DFT results

When β-NaFeO2-type MgSiN2(010) (thickness t = 12.9 Å) is calculated with PBEsol, the surface formation energy is 2.1 J/m^2.
When the (010) surface of CdZnSSe (Pmc21) (7.0 Å film) is calculated with LDA (remark: doubtful: it includes the strain energy of another functional's geometry), the surface formation energy is 0.5 J/m^2.
When the (001) surface of orthorhombic PtSi (Pnma) (5.9 Å film) is calculated with PBEsol, the surface formation energy is 1.7 J/m^2.
When the (11-20) surface of In2AsSb (P3m1) (6.7 Å film) is calculated with CHGNet 0.3.0 (machine-learned potential), the surface formation energy is 0.1 J/m^2.
When rhombohedral CoCu(11-20) (R-3m, rhombohedral) (thickness t = 4.9 Å) is calculated with PET-OMat-S (machine-learned potential), the surface formation energy is 2.0 J/m^2.
We ran PBE on the (11-20) surface of CdMnTe2 (R3m) (9.2 Å film) (remark: not the ground state) and found that its surface formation energy is 0.2 J/m^2.
We ran r2SCAN on monoclinic Ba2Ni5Ge4(100) (C2/m, monoclinic) (thickness t = 10.8 Å) (remark: doubtful: it includes the strain energy of another functional's geometry) and found that its surface formation energy is 1.1 J/m^2.
When monoclinic ordered Zr0.5Ti0.5O2(100) (C2/m, monoclinic) (thickness t = 5.1 Å) is calculated with MACE-MPA-0+D3(BJ) (machine-learned potential), the surface formation energy is 1.2 J/m^2.
We ran PBE on the (11-20) surface of GaAlN2 (R-3m) (7.3 Å film) (remark: doubtful: it includes the strain energy of another functional's geometry) and found that its surface formation energy is 2.3 J/m^2.
When trigonal SnO2(0001) (P3221, trigonal) (thickness t = 6.3 Å) is calculated with PBEsol, the surface formation energy is 0.9 J/m^2.
When bcc Ta(110) (thickness t = 9.3 Å) is calculated with spline MEAM (force field), the surface formation energy is 2.7 J/m^2. In experiments on Ta (bcc, Im-3m), the mean surface energy is 2.8 J/m².
We ran PBEsol on the (100) surface of FeCo4 (C2/m) (7.1 Å film) and found that its surface formation energy is 2.9 J/m^2.